* freestanding Hf₀.₅Zr₀.₅O₂ membrane with (111) faces and 5 cation layers, derived from the monoclinic P21/c polymorph, Hf and Zr in alternate planes, in-plane lattice relaxed, with areas as cut, bare: one-shot HSE06 on r²SCAN+rVV10 orbitals and geometries (remark: not checked against measurements) surface energy (mean of both faces) 1.23 J/m², energy relative to the bulk monoclinic (P21/c) phase 375.3 meV per cation
* free-standing (001) slab of tetragonal (P42/nmc) HfO₂ with 6 cation layers, indexed on a 3.6 × 3.6 × 5.2 Å cell, at -3% biaxial strain, bare: HSE06 on r²SCAN+rVV10 geometries (remark: not checked against measurements) surface energy (mean of both faces, relative to the equally strained crystal) 1.23 J/m², energy relative to the bulk monoclinic (P21/c) phase without strain 582.7 meV per cation, energy of the equally strained crystal that it was cut from relative to the bulk monoclinic (P21/c) phase without strain 277.6 meV per cation, magnitude of the difference between its faces' vacuum levels 0.00 eV
* free-standing (101) slab of tetragonal (P42/nmc) ZrO₂ with 3 cation layers, indexed on a 3.6 × 3.6 × 5.2 Å cell, with 4 H2O taken up on each face per 45 Å² cell: one-shot HSE06 on r²SCAN+rVV10 orbitals and geometries (remark: the same calculation in r2SCAN+rVV10 missed its lab check) surface energy (mean of both faces, relative to the crystal and free H2O at 0 K) -0.18 J/m², energy change from the bare film (per H2O taken up, negative if favorable) -0.947 eV
* substrate-free brookite-type TiO₂ film ((111) orientation, 5 cation layers), indexed on a 9.2 × 5.4 × 5.1 Å cell, bare: r²SCAN on r²SCAN+rVV10 geometries (remark: not checked against measurements) surface energy (mean of both faces) 1.00 J/m², magnitude of the difference between its faces' vacuum levels 0.00 eV
* NiSi in Pnma, orthorhombic, (110) surface, outer planes as cut: Si/Si/Ni2/Si at depths of 0.0/0.4/0.9/1.4 Å, axes: 5.2 × 3.4 × 5.6 Å: rev-vdW-DF2 (remark: not checked against measurements) surface energy (at mid-range chemical potentials) 1.84 J/m², surface energy (Si-poor limit) 1.93 J/m², surface energy (Si-rich limit) 1.76 J/m²
* NiSi₂, (221) surface, fluorite structure, unreconstructed, terrace ending in a whole Si-Ni-Si layer, vicinal to (111), lowest-energy edge termination in PBEsol at midway chemical potentials, whose least coordinated atom is Ni with 6 neighbours, stoichiometric: PBEsol (remark: not checked against measurements) surface energy 1.32 J/m²
* Cu in Fm3̄m, cubic, (9 9 1̄)-oriented surface, unreconstructed, vicinal to (110): RPBE on rescaled PBEsol geometries (remark: not checked against measurements) surface energy 1.29 J/m²
* free-standing (01-11) film of 6 cation layers cut from hexagonal (P-3m1) La2O3, indexed on a 3.9 × 3.9 × 6.1 Å cell, bare: r²SCAN on r²SCAN+rVV10 geometries (remark: not checked against measurements) surface energy (mean of both faces) 0.75 J/m², energy relative to the bulk hexagonal (P-3m1) phase 213.9 meV per cation, magnitude of the difference between its faces' vacuum levels 0.00 eV
* CuAl in C2/m, (310) surface, outer planes as cut: Cu/Al/Cu/Cu at depths of 0.0/0.3/0.6/0.8 Å, axes: 12.1 × 4.1 × 6.9 Å: optB88-vdW//rev-vdW-DF2 (remark: not checked against measurements) surface energy (at mid-range chemical potentials) 1.54 J/m²